## Ca-substituted polar orthorhombic Hf0.5Zr0.5O2 with Ca on 3.12% of cation sites and 1.56% of the O sites vacant to compensate it, (001) film, biaxial strain ε = +2%, one Zr16Hf15CaO63 quasirandom cell, lowest-lying unconstrained +P to −P path found, 32 f.u.
r2SCAN+rVV10 results
remark: not checked against measurements; the path passes a structure below both polar states; its saddle is one of uniform reversal
ferroelectric switching energy barrier: 15.7 meV per formula unit

## the gas-phase dissociative ionization e⁻ + C3F6 → CF2CFCF2 + F⁺ + 2 e⁻, parent molecule: hexafluoropropene
CCSD(T)//ωB97X-D3(BJ) results
thermodynamic threshold energy at 0 K: 22.44 eV

## non-polar Pbcn phase of Hf0.75Zr0.25O2, relaxed lattice parameters and positions (zero stress), one Hf24Zr8O64 SQS, no configurational averaging
r²SCAN results
remark: not checked against measurements
ΔE vs. Pca2_1: 33.6 meV per formula unit

## amorphous In-Zn mixed oxide with a molar In-to-Zn ratio of 1:1, Zn atom (neighbours O at 1.89, 1.91, 2.16 and 2.36 Å; H at 1.88 Å; nearest metal In at 3.17 Å; 1.86 Å from the defect) at an O vacancy holding one H (charge +1; as H on metal; the missing O was bonded to 1 In and 3 Zn; nearest metals Zn at 1.9 Å, In at 1.9 Å, Zn at 2.1 Å, Zn at 2.6 Å and Zn at 3.3 Å)
LAK ΔSCF on r2SCAN geometries results
remark: not checked against measurements; a learned potential made the glass; without the cell's charged background, about 0.2 eV higher per unit of positive charge
zinc 2p core-level binding energy minus its mean value in the film without defects: 0.25 eV

## O-site N dopant in amorphous InGaZnO (In/Ga/Zn = 3/1/1), 3-fold O site, pre-defect distances 1.85/1.95 Å to Ga and 2.16 Å to In
HSE results
remark: a learned potential made the glass; not checked against measurements, and a related check on crystals missed; a single hole may be bound too weakly; one site in one model
(0/+) donor level below the conduction band: -0.04 eV
(-/0) acceptor level below the conduction band: -0.24 eV
(0/+) donor level above the valence band: 2.03 eV
(-/0) acceptor level above the valence band: 2.24 eV

## thermal ALD of NiSi2 on Si-terminated NiSi2(111) from NiCp(NO), then SiH4, doses: 10 Pa for 2 s then 100 Pa for 10 s, with 5 s purges
a mean-field microkinetic model on r2SCAN+rVV10//rev-vdW-DF2 (worse than guessing on published processes) results
remark: this model missed its lab check; growth from the precursor alone may be false; the model has no sink for the precursor's carbon, so any that stays limits growth; saturation is unsure, as dense layers rebuild the surface; no growth of NiSi2, with solid Si3N4 favoured; that may be false, as this functional puts deposition too far uphill; not yet steady
net Ni GPC at 200 °C: 0.032 atoms/nm²
net Si GPC at 200 °C: 0.022 atoms/nm²

## Hf(MeCp)2Me(OMe) adsorbed on amorphous Si3N4 with 4.3 NH2 and 4.3 NH per nm², molecular adsorption, coverage 0.43 nm⁻²
r2SCAN+rVV10 results
remark: one small patch, and a learned potential made the glass; the surface is metastable, as it has a lower form
E_def,surf: 0.03 eV
adsorbate deformation energy: 0.09 eV
adsorbate-slab interaction energy, excluding deformation energies: -1.12 eV
adsorption energy contribution from nonlocal vdW correlation: -0.65 eV

## cubic W [Im-3m, No. 229], substitutional Cl
LAK + defect scattering theory results
remark: spin-orbit coupling would change it
residual resistivity per atomic percent in the dilute limit: 12.8 μΩ cm per at.%